First-principles data

We ran r2SCAN+rVV10 on one adsorbed Os atom on an Ag(111) substrate and found that its nearest-neighbor Ag distance at the lowest-energy site is 2.66 Å, its elevation above the unadsorbed surface's outermost atom at the energetically lowest site is 1.97 Å, its Bader charge in the most favourable adsorption site is -0.03 e, its abs(ms) of the adatom from Hirshfeld partitioning, lowest-energy adsorption site is 3.03 Bohr magnetons and its E(hcp) − E(fcc) is 0.024 eV.